| compound | symmetry | system | method | remark | result | experimental value |
|---|---|---|---|---|---|---|
| MoSe2 grown in a hydrogen ambient (10^−2.5 bar, 1100 °C, anion share 0.7) with Nb at a doping level of 10^20 cm⁻³ | - | - | VASP (PBEsol with hybrid band edges) | in holes, at the solubility limit | log₁₀(doping limit/cm⁻³) 20.77 | - |
| Nb-doped WSe2 (10^20.6 cm⁻³) grown at 800 °C with an anion share of 0.3 | - | - | Our DFT code (r2SCAN) | - | log10 of the p-type carrier density in 1/cm³ 20.60; acceptor binding energy 0.0823 eV; chemical-potential supersaturation -0.149 eV | - |
| Th5Sn3 | I4/mcm | (101) surface | DFT (PBE) | - | electron work function 3.44 eV | - |
| ZrGeTe | Cmcm | - | DFT (PBE) | - | D_calc 6.07 g/cc; ΔE vs. competing phases 8 meV/atom; cohesive energy per atom 4.90 eV/atom; total density of states (TDOS) at E_F 0.25 per eV per atom | ZrGeTe (tetragonal, P4/nmm): density 7.51 g/cm³ (directly measured, not X-ray) |
| Pb5Rh3Cs | P6/mmm | - | DFT (PBE) | - | magnetic moment 0.00 Bohr magnetons per atom | - |
| thallium(I) orthoborate (Tl3BO3) | P63/m | - | HSE06 hybrid DFT | - | calculated bandgap energy 2.06 eV | - |
| SrCs2F4 | I4/mmm | - | r2SCAN+rVV10 | - | calculated E_g^dir 6.48 eV | - |
| Ag2IBr | R-3m | - | HSE06 hybrid DFT | - | calculated bandgap energy 1.87 eV | - |